At the DFT-r2SCAN level, Ir substituting for Pt in Pt2B in P63/mmc (1 in 16) shows a substitution energy of 0.30 eV. According to DFT-HSE06, Si_As in tetragonal In2AsSb in P4/nmm, No. 129 (1 out of 8) (remark: doubtful) has a substitution energy of 0.92 eV. At the SG4 level, I_Se (6-fold site) in triclinic Sb2SeTe2 in P-1, No. 2 (1 out of 6) (remark: doubtful: it includes the strain energy of another functional's geometry) shows a substitution energy of 0.65 eV. At the DFT-HSE06 level, Pb_Sn in orthorhombic TiNbZnSn in Pmmm, No. 47 (1 out of 8) (remark: doubtful: it includes the strain energy of another functional's geometry) shows a substitution energy of 0.86 eV. At the DFT-PBEsol level, Ge_As (site 2 of 4) in monoclinic BaIn2As2 in P2/m, No. 10 (1 out of 16) shows a substitution energy of 1.06 eV. According to PET-OMAD-S (machine-learned potential), As_P (6-fold site) in orthorhombic LaCo5P3 in Cmcm, No. 63 (1 out of 12) has a substitution energy of 0.94 eV. At the AM05 level, Pb_Sc in orthorhombic SrSc2O4 in Cmcm, No. 63 (1 out of 12) (remark: doubtful: it includes the strain energy of another functional's geometry) shows a substitution energy of 7.37 eV. At the r²SCAN+D3(BJ) level, W_Zr in Ruddlesden-Popper Ba2ZrO4 (1 out of 5) (remark: doubtful: the run may have ended in a false, metastable or unconverged electronic or spin state) shows a substitution energy of 5.35 eV. According to r²SCAN+SOC, W_Mo in tetragonal Zr2MoRh in P4/mmm, No. 123 (1 out of 8) (remark: doubtful: it includes the strain energy of another functional's geometry) has a substitution energy of 0.40 eV. According to DFT (LDA), Fe substituting for Al (site 3 of 5) in InAl5N4P2 in Cm (1 in 15) (remark: doubtful: it includes the strain energy of another functional's geometry) has a substitution energy of 2.32 eV. According to DFT (LDA), Sn substituting for In in Mg5ZnIn2 in C2/m (1 in 8) (remark: doubtful: it includes the strain energy of another functional's geometry) has a substitution energy of 0.04 eV. At the DFT-PBEsol level, Ru_Pt (11-fold site) in trigonal Pt2Ge in P31m, No. 157 (1 out of 18) shows a substitution energy of 1.07 eV. At the WC level, Sn_Si in hexagonal YSi2 (1 out of 16) (remark: doubtful: it includes the strain energy of another functional's geometry) shows a substitution energy of 0.92 eV. At the SevenNet-l3i5 (machine-learned potential) level, P_O (3-fold site) in monoclinic YSeO3F in P2_1/c, No. 14 (1 out of 12) shows a substitution energy of 4.50 eV. According to r²SCAN+D3(BJ), Al_Sn in trigonal SnZrNb2S8 in P3m1, No. 156 (1 out of 4) has a substitution energy of -1.12 eV. At the BLYP level, S_Br (2-fold site) in orthorhombic TlPbBr3 in Cmcm, No. 63 (1 out of 18) (remark: doubtful: it includes the strain energy of another functional's geometry) shows a substitution energy of 2.36 eV.